## monoclinic Co4W4B2AsP in No. 6
PBE results
remark: doubtful: it includes the strain energy of another functional's geometry
enthalpy of formation: -0.3 eV/atom

## orthorhombic CuNi2Ir(1 1 0) surface in No. 47, 8.4 Å thin film
PBEsol results
electronic DOS in a window of about ±0.2 eV centered on the Fermi energy: 1.648 states/eV per atom

## SnTiZr2S5Se3, 2D sheet
PBEsol results
average nearest-neighbor distance ⟨d_NN⟩: 2.505 Å
thickness d from the bottommost to the topmost atom: 3.264 Å
unit-cell parameter a: 6.267 Å
unit cell dimension b: 7.272 Å
average distance between Sn and its 6 nearest neighbours: 2.626 Å
average distance between Ti and its 6 nearest neighbours: 2.486 Å

## tetragonal Ca8SrBa in No. 83, neutral calcium interstitial, 30-site supercell
PBEsol results
largest displacement of a host atom: 1.464 Å